Simulation summary

PET-OMAD-S+D3(BJ) (machine-learned potential) gives WMo<sub>3</sub>S<sub>4</sub>Se<sub>4</sub> in P3m1, #156 (under +3.6% shear between [11-20] and [1-100]) a strain energy of 5.688 meV/atom and a shear stress τ of 2.954 GPa.